r2SCAN+rVV10 run on K2Zn21Se22 in P1 finished: ρ = 5.15 g/cm³, energy relative to the most stable decomposition products = 24 meV atom⁻¹, cohesive energy E_c = 3.00 eV atom⁻¹
DFT (r2SCAN) run on hexagonal ScAl3C3 in P63/mmc, #194 finished: ρ = 3.32 g/cm³, energy relative to the most stable decomposition products = -83 meV atom⁻¹, cohesive energy E_c = 5.87 eV atom⁻¹
DFT (r2SCAN) run on monoclinic Y2Zr4O11 in Cm, #8 finished: ρ = 5.75 g/cm³, energy relative to the most stable decomposition products = -9 meV atom⁻¹, cohesive energy E_c = 7.47 eV atom⁻¹ [experiment: Zr0.8Y0.4O2.2 (alloy, cubic, Fm-3m): density = 5.75 g/cm³ (single crystal, 298 K)]
DFT (r2SCAN) run on trigonal Y6Al4Zr6N9 in P-3m1, #164 finished: ρ = 5.76 g/cm³, energy relative to the most stable decomposition products = 57 meV atom⁻¹, cohesive energy E_c = 6.18 eV atom⁻¹, Fermi-level density of states = 0.18 per eV per atom
DFT (r2SCAN) run on monoclinic IrPd20AgGe8Te6 in Cm, #8 finished: ρ = 9.84 g/cm³, energy relative to the most stable decomposition products = 62 meV atom⁻¹, cohesive energy E_c = 4.19 eV atom⁻¹, Fermi-level density of states = 0.31 per eV per atom
r2SCAN+rVV10 run on IrIn31Sb32 in C2 finished: ρ = 5.77 g/cm³, energy relative to the most stable decomposition products = 40 meV atom⁻¹, cohesive energy E_c = 2.97 eV atom⁻¹, Fermi-level density of states = 0.11 per eV per atom
DFT (r2SCAN) run on triclinic CsBa2W2ReO12 in P-1, #2 finished: ρ = 5.91 g/cm³, energy relative to the most stable decomposition products = 10 meV atom⁻¹, cohesive energy E_c = 6.05 eV atom⁻¹
hybrid DFT (HSE06) run on hexagonal K3DyMgHfO6 in P6322, #182 finished: ρ = 5.55 g/cm³, energy relative to the most stable decomposition products = 37 meV atom⁻¹
r2SCAN+rVV10 run on triclinic KHTe2O6F2 in P1, #1 finished: ρ = 4.39 g/cm³, energy relative to the most stable decomposition products = 30 meV atom⁻¹, cohesive energy E_c = 3.73 eV atom⁻¹
DFT (r2SCAN) run on monoclinic Na2SnSe2 in P2/c, #13 finished: ρ = 3.88 g/cm³, energy relative to the most stable decomposition products = 109 meV atom⁻¹, cohesive energy E_c = 2.97 eV atom⁻¹
DFT (r2SCAN) run on rhombohedral Pd3Se6S2 in R-3, #148 finished: ρ = 6.30 g/cm³, energy relative to the most stable decomposition products = 40 meV atom⁻¹, cohesive energy E_c = 3.27 eV atom⁻¹, Fermi-level density of states = 0.37 per eV per atom
DFT (r2SCAN) run on cubic Hf6NiPd in Pm-3, #200 finished: ρ = 13.32 g/cm³, energy relative to the most stable decomposition products = 193 meV atom⁻¹, cohesive energy E_c = 5.99 eV atom⁻¹, Fermi-level density of states = 1.08 per eV per atom
DFT (r2SCAN) run on tetragonal Ra2FeCu3As4 in P42/mcm, #132 finished: ρ = 7.47 g/cm³, energy relative to the most stable decomposition products = -24 meV atom⁻¹, cohesive energy E_c = 3.66 eV atom⁻¹, Fermi-level density of states = 0.35 per eV per atom
DFT (r2SCAN) run on orthorhombic Li2Nd2Ge3 in Cmcm, #63 finished: ρ = 6.00 g/cm³, energy relative to the most stable decomposition products = -7 meV atom⁻¹, Fermi-level density of states = 0.17 per eV per atom
DFT (r2SCAN) run on tetragonal Ni2PtS in I4/mmm, #139 finished: ρ = 9.35 g/cm³, energy relative to the most stable decomposition products = 122 meV atom⁻¹, cohesive energy E_c = 4.69 eV atom⁻¹, Fermi-level density of states = 0.68 per eV per atom
DFT (r2SCAN) run on monoclinic CuCdGaS3 in Cm, #8 finished: ρ = 4.58 g/cm³, energy relative to the most stable decomposition products = 28 meV atom⁻¹, cohesive energy E_c = 3.49 eV atom⁻¹